Computed values

Crystal; Symmetry; System; Functional; Result; measured
Hf2ZrTiO8; P2; +2% biaxial strain in the (001) plane; DFT (PBEsol); "longest distance from Ti to its first shell of neighbours 1.994 Å; strain normal to the (001) plane -2.498 %"; -
LiF2H; R-3m; biaxial ε∥ = -1%, (0001) plane; DFT (PBE); "lowest optical phonon at the zone centre (negative if imaginary) 154.5 cm⁻¹; mean electronic relative permittivity 1.912; long-wavelength refractive index (mean over directions) 1.383; birefringence (extraordinary less ordinary index) 0.103"; unstrained LiF2H (R-3m): refractive index = 1.319 (at 589 nm, middle principal value)
Mg3PdCo8; P-4m2; -; revPBE; "density of states within about 0.4 eV of the Fermi level 1.113 states/eV per atom; spin polarisation near the Fermi level -63.30 %; largest spin moment on one atom 1.589 μB"; -
HfSn3O8; Cmmm; at 1.5 GPa; SCAN; hole mass (harmonic mean over directions) 0.983 m_e; -